MS-PBEl gives Si-site Mn (Mn_Si) (site 1 of 2) in Pd2Si [P-62m, no. 189] (x_Mn = 16.7%) a mean density of states in a window of roughly ±0.4 eV centred on EF of 0.325 states/eV per atom, a spin polarization near the Fermi level of 4.79 %, a total spin moment ms of the cell of 4.767 μ_B and a maximum atom-resolved spin moment of 4.165 μ_B. HSE12 gives the (010) surface of Sr2ZnGa2 [C2/m] (7.1 Å film) a calculated Eg of 0.00 eV. DFT (r2SCAN) predicts that neutral antisite Nb on the Zr sublattice (Nb_Zr) (next to 1 C and 5 N) in CN5NbZr5 [P4/mmm, no. 123] (48 atoms/cell) has a mean density of states in a window of roughly ±0.4 eV centred on EF of 0.293 states/eV per atom. mBEEF predicts that the (010) surface of InSbTe4 [C2/m] (4.3 Å film) has an electron affinity of 4.23 eV.